{"formula": "Si DB (O_3 back-bonds) with added H, SiO2/Si(110) interface model 2", "case": "distance from interface 1 into the amorphous SiO2: 3.5 Å", "xc": "HISS", "remark": "one site in one model; a lower structure may be missing; the same calculation in HSE06 missed its lab check", "hydrogen binding energy (positive when bound, relative to the free atom) for a charge-conserving reaction at q = 0 [eV]": 4.20, "hydrogen binding energy referenced to the free atom for a Fermi level at the silicon valence band edge (positive when bound) [eV]": 3.29, "binding energy referenced to a single H atom in vacuum (Fermi level midway between the Si VBM and CBM, positive for exothermic binding) [eV]": 4.00, "energy required to remove H as a free atom with E_F at the bottom of the Si conduction band [eV]": 4.20}